DFT results

| formula | symmetry | case | theory | remark | result |
|---|---|---|---|---|---|
| BaFe2S4 | P63 | nickel substitutional on iron, 1 in 8 | DFT (PBE) | - | cell spin magnetic moment 2 Bohr magnetons; largest atomic spin magnetic moment 2.693 Bohr magnetons |
| sellaite (MgF2) | - | oxygen substitutional on fluorine, 1 in 16 | DFT (PBEsol) | - | cell spin magnetic moment 1 Bohr magnetons |
| Cs2HfCl6 | Fm-3m | Se substituting for Cl, 1 in 24 | vdW-DF-cx | - | cell spin magnetic moment 1 Bohr magnetons; largest atomic spin magnetic moment 0.836 Bohr magnetons |
| SnC | P63mc | neutral carbon monovacancy (site 4 of 4), 48-atom cell | DFT (PBEsol) | doubtful | cell spin magnetic moment 0.246 Bohr magnetons; largest atomic spin magnetic moment 0.021 Bohr magnetons |
| ordered AlP0.75As0.25 | R3m | neutral interstitial aluminum, 48-atom cell | DFT (PBEsol) | - | cell spin magnetic moment 0.996 Bohr magnetons; largest atomic spin magnetic moment 0.057 Bohr magnetons |
| alpha-quartz SiO2 | - | nitrogen substitutional on oxygen, 5.56% N | DFT-LDA | - | cell spin magnetic moment 1 Bohr magnetons; largest atomic spin magnetic moment 0.281 Bohr magnetons |
| ordered ScIn0.5Al0.5O3 | R3 | titanium substitutional on scandium (site 1 of 2), 1 in 8 | DFT (PBEsol) | - | cell spin magnetic moment 0.924 Bohr magnetons; largest atomic spin magnetic moment 0.743 Bohr magnetons |
| Zn2PBr | R3m | neutral zinc monovacancy (3-fold site), 28-atom cell | DFT (PBEsol) | doubtful | cell spin magnetic moment 0.207 Bohr magnetons; largest atomic spin magnetic moment 0.022 Bohr magnetons |
| Na3SbSe3 | P213 | neutral antimony monovacancy, 28-atom cell | DFT-LDA | - | cell spin magnetic moment 0.969 Bohr magnetons; largest atomic spin magnetic moment 0.281 Bohr magnetons |
| ordered In0.8Al0.2As | Cm | neutral arsenic monovacancy (site 1 of 5), 30-atom cell | DFT (PBE) | doubtful: the moment doesn't fit the electron count, so bands are partly filled on this k-mesh | cell spin magnetic moment 0.553 Bohr magnetons; largest atomic spin magnetic moment 0.034 Bohr magnetons |
| zinc-blende InAs | F-43m | neutral In vacancy, 32-atom cell | DFT (PBE) | doubtful: the moment doesn't fit the electron count, so bands are partly filled on this k-mesh | cell spin magnetic moment 1.69 Bohr magnetons; largest atomic spin magnetic moment 0.117 Bohr magnetons |
| In7GaN8 | P3m1 | neutral In vacancy (site 1 of 7), 48-atom cell | DFT (PBEsol) | - | cell spin magnetic moment 3.028 Bohr magnetons; largest atomic spin magnetic moment 0.482 Bohr magnetons |
| ordered Al1.5In0.5O3 | R3 | neutral interstitial aluminum, 40-atom cell | vdW-DF-cx | doubtful | cell spin magnetic moment 0.299 Bohr magnetons; largest atomic spin magnetic moment 0.031 Bohr magnetons |
| GeSi2O6 | C2 | nitrogen substitutional on oxygen (site 1 of 3), 2.78% N | DFT-LDA | - | cell spin magnetic moment 1 Bohr magnetons; largest atomic spin magnetic moment 0.302 Bohr magnetons |
| Sn3Si3N8 | Pm | Bi substituting for Si (site 2 of 3), 1 in 6 | r2SCAN+D3(BJ) | doubtful | cell spin magnetic moment 0.500 Bohr magnetons; largest atomic spin magnetic moment 0.098 Bohr magnetons |
| ordered Sc0.75In0.25N | Pmmm | carbon substitutional on nitrogen (site 3 of 5), 1 in 16 | HSE06 hybrid DFT | doubtful | cell spin magnetic moment 0.498 Bohr magnetons; largest atomic spin magnetic moment 0.147 Bohr magnetons |